Calculated properties

DFT (r2SCAN) gives CuNiCa2H6 in Fm-3m, cubic (spin-orbit: if heavy) a phonon-limited resistivity at 300 K along the most conductive direction (r2SCAN, with any spin-orbit correction) of 6.43 uOhm cm, a ρ_max/ρ_min over directions (r2SCAN, SOC-corrected where applicable) of 1.00, a ρ_ph(77 K) from Ziman's resistivity formula of 0.36 uOhm cm, a relative increase in electron-phonon resistivity with temperature at 300 K in r²SCAN (spin-orbit correction included, if any) of 0.716 % per K, a r2SCAN Drude scattering time τ of electrons at 300 K, including any SOC correction of 39.3 fs and an ω_p (r2SCAN + SOC correction, if any) of 4.40 eV.
r2SCAN+U predicts that Gd3CuO6 in P-1 has an elastic shear modulus of 59 GPa and an E of 155 GPa.
hybrid DFT (HSE06) gives Ir5Ag3S9 in C2/m, monoclinic an enthalpy of formation of -0.46 eV per atom.
Boltzmann equation in r2SCAN+rVV10 predicts that AuCsSiTe3 in P213, cubic (temperature: 300) has a r2SCAN BTE lattice thermal conductivity at 300 K, averaged over x, y and z of 0.21 W m-1 K-1, a lowest directional κ_L at 300 K (r2SCAN, phonon BTE) of 0.21 W m-1 K-1, a κ_ph anisotropy ratio (max/min, 300 K, r2SCAN-BTE) of 1.00, an average frequency-normalised phonon broadening at 300 K from r2SCAN including dispersion interactions of 4.2 % and a coherence fraction κ_C/(κ_P + κ_C) at 300 K in vdW-corrected r2SCAN of 51 %.
r2SCAN+rVV10 gives Cu2SeS in P-4m2, tetragonal an elastic shear modulus of 14 GPa and an E of 39 GPa.
DFT (r2SCAN) gives Zn2SeS in P-4m2, tetragonal a bulk modulus B_0 of 71 GPa.
AMSET, without screening, in r2SCAN with spin-orbit coupling predicts that PdS2 in C2/c, monoclinic (temperature: 600, carriers: electrons, doping: 19) has a Seebeck coefficient calculated with AMSET at 600 K and an electron concentration of 10¹⁹ cm⁻³ of -362 uV/K.
r2SCAN+U gives GdFeO3 in R3c a min ω_opt(Γ) of 112 cm⁻¹.
hybrid DFT (HSE06) gives AlBN2 in I-42d, tetragonal a computed band gap of 4.17 eV.
DFT (r2SCAN) gives FeTlS2 in C2/m, monoclinic a computed band gap of 1.22 eV.
r2SCAN+rVV10 predicts that Ta2Ca2O6F in Fd-3m, cubic has a maximum magnetic moment on an individual atom of 0.16 μ_B, a net magnetization of 0.08 T, an absolute spin polarisation at the Fermi level of 68 % and an energy gain of the FM state over the most stable alternative spin configuration of 13 meV per magnetic atom.
DFT (r2SCAN) predicts that Hf2N2Cl in P-3m1, trigonal has a spectral width of the transparent region above the lowest plasmon frequency of 0.00 eV, a hyperbolic bandwidth of 0.22 eV, a CIELAB chroma C*_ab of 29, a CIE L* of 43, a color coordinate a* of 28 and a b* of 8.